First-principles data

Formula  Space group  Method  Remark  Formation energy [eV/atom]
TaIr  Cmcm  BEEF-vdW  -  -0.56
NaGaSi  P4/nmm  PET-OMAD-S (machine-learned potential)  -  -0.04
BaNa2La  P4/mmm  DFT (LDA)  doubtful: it includes the strain energy of another functional's geometry  0.22
Y2SbTe  P4/mmm  DFT-HSE06  -  -1.51